Computed values

With PET-OMAD-S (machine-learned potential), we obtain for SrPb3Ge2Se8 in C2 a polycrystalline transverse sound velocity of 1.340 km/s and a Debye temperature from elastic constants of 147.6 K.
With MACE-MPA-0 (machine-learned potential), we obtain for Li8Be4Sn3Ge in P-43m a polycrystalline transverse sound velocity of 3.095 km/s and a Debye temperature from elastic constants of 422.9 K.
With r2SCAN meta-GGA, we obtain for Al2InGaN4 in I-4 a polycrystalline transverse sound velocity of 4.457 km/s and a Debye temperature from elastic constants of 648.5 K.
Calculations on Cu4Ge2Te3Se3 in P1 with MACE-MPA-0 (machine-learned potential) yield a polycrystalline transverse sound velocity of 1.742 km/s and a Debye temperature from elastic constants of 199.0 K.
Calculations on ZrMnZn3Cu in R3m with DFT-LDA yield a polycrystalline transverse sound velocity of 2.991 km/s and a Debye temperature from elastic constants of 416.7 K.
With DFT (PBEsol), we obtain for La7LuSi8O28 in P1 a polycrystalline transverse sound velocity of 2.472 km/s and a Debye temperature from elastic constants of 349.4 K.
With PET-OMat-S (machine-learned potential), we obtain for Y6Ni2LiCu3Al6 in P-6 a polycrystalline transverse sound velocity of 2.565 km/s and a Debye temperature from elastic constants of 319.2 K.
With PET-OMat-S (machine-learned potential), we obtain for Ag4CuNi4 in C2/m a polycrystalline transverse sound velocity of 1.907 km/s and a Debye temperature from elastic constants of 265.9 K.
With PET-MAD-S 1.6 (machine-learned potential), we obtain for Cu4Al4S4TeSe3 in Pm a polycrystalline transverse sound velocity of 2.540 km/s and a Debye temperature from elastic constants of 309.1 K.
Calculations on Cr2CoIrC in C2/m with SevenNet-l3i5 (machine-learned potential) yield a polycrystalline transverse sound velocity of 2.810 km/s and a Debye temperature from elastic constants of 421.9 K.
Calculations on Ta8BP3 in P422 with PET-MAD-S 1.6 (machine-learned potential) yield a polycrystalline transverse sound velocity of 3.006 km/s and a Debye temperature from elastic constants of 404.6 K.
Calculations on HfNi5RuZn in Amm2 with r2SCAN meta-GGA yield a polycrystalline transverse sound velocity of 2.185 km/s and a Debye temperature from elastic constants of 317.7 K.
With SevenNet-l3i5 (machine-learned potential), we obtain for Zn2AlGa3Se4S4 in P222 a polycrystalline transverse sound velocity of 2.424 km/s and a Debye temperature from elastic constants of 282.3 K.
Calculations on CrMnFeNi5 in Immm with PET-OMat-S (machine-learned potential) yield a polycrystalline transverse sound velocity of 3.307 km/s and a Debye temperature from elastic constants of 487.9 K.
With Stillinger-Weber (force field), we obtain for Cd4Zn4Te3S5 in Cm a polycrystalline transverse sound velocity of 2.576 km/s and a Debye temperature from elastic constants of 290.9 K.
With DFT (PBEsol), we obtain for Hg8N4I3Cl in P-3m1 a polycrystalline transverse sound velocity of 1.254 km/s and a Debye temperature from elastic constants of 140.3 K.